[WC] rhombohedral CaHgI2 (R-3m) (remark: doubtful: it relaxed to a cell whose proportions differ from the given one's by over 8%): bulk modulus K = 10 GPa
[r2SCAN] Cu3Au-type Ni3In, Ge-for-In substitution (GeIn), 12.5% Ge: electronic density of states near the Fermi level (within about 0.4 eV) = 0.750 states/eV per atom, spin polarization ratio near the Fermi energy = -46.87 %, total spin moment per cell = 6.461 μ_B, largest local magnetic moment (spin contribution) = 0.325 μ_B
[PET-OMat-S+D3(BJ) (machine-learned potential)] monoclinic InSe2 (C2/m), sheet, 3 layers: energy of cleavage = 0.4 J/m2
[HSEsol] AmOCl (P4/nmm), (100) surface, 7.9 Å film: largest local magnetic moment (spin contribution) = 5.362 μ_B
[r2SCAN] tetragonal MgPd4In3 (I4/mmm): cell length a = 4.586 Å, unit-cell edge length c = 12.96 Å
[r²SCAN+SOC] Ru5RhPt2 (P3m1): electronic density of states near the Fermi level (within about 0.2 eV) = 0.982 states/eV per atom
[WC] cubic CuSnSb (F-43m), Zn-for-Cu substitution (ZnCu), 1 in 8 (remark: doubtful: it includes the strain energy of another functional's geometry): substitution energy E_sub = 0.3 eV
[PBEsol] ScTa4Fe5 (P4/mmm), (110) surface, 4.3 Å film: average distance from each atom to its closest neighbor = 2.399 Å, vertical distance between the film's topmost and bottommost nuclei = 2.357 Å, shortest interatomic contact = 2.325 Å